crystal  case  method  energy of mixing from HfZrP2Cl2 and HfZrP2I2 as such sheets [meV/atom]
Zr2Hf2P4I3Cl  two-dimensional crystal  DFT-PBEsol  2.487
Zr2Hf2P4ICl3  two-dimensional crystal  DFT-PBEsol  0.947